First-principles data

TiMoCo6 (#25)
functional: DFT-PBEsol
volume: 11.1 Å³/atom